Computed values

intermetallic CrRh4 (I4/m, no. 87) / PBEsol (remark: without LO-TO splitting) / highest-frequency Γ mode without LO–TO splitting: 234 1/cm
lanthanum gold zinc silicide (La2AuZnSi2) (P-6m2, no. 187) / PET-OMAD-S (machine-learned potential) (remark: without LO-TO splitting) / highest-frequency Γ mode without LO–TO splitting: 312 1/cm
ordered GaP0.8As0.2 (I-4m2, no. 119) / MACE-MPA-0 (machine-learned potential) (remark: without LO-TO splitting) / highest-frequency Γ mode without LO–TO splitting: 360 1/cm
Ta3Ni4 (I4/mmm) / EAM (force field) (remark: doubtful: it relaxed to a cell whose proportions differ from the given one's by over 8%; without LO-TO splitting) / highest-frequency Γ mode without LO–TO splitting: 245 1/cm
intermetallic Ba8Ca (I4/mmm, no. 139) / PET-MAD-S 1.6 (machine-learned potential) (remark: without LO-TO splitting) / highest-frequency Γ mode without LO–TO splitting: 105 1/cm
intermetallic TiCo2Al3 (P4/mmm, no. 123) / PBEsol (remark: without LO-TO splitting) / highest-frequency Γ mode without LO–TO splitting: 399 1/cm
vanadium tungsten germanide (VWGe4) (P4/mmm, no. 123) / SevenNet-l3i5 (machine-learned potential) (remark: without LO-TO splitting) / highest-frequency Γ mode without LO–TO splitting: 331 1/cm
intermetallic Ca2LaCu4Ga2 (C2/m, no. 12) / PET-OMat-S (machine-learned potential) (remark: without LO-TO splitting) / highest-frequency Γ mode without LO–TO splitting: 217 1/cm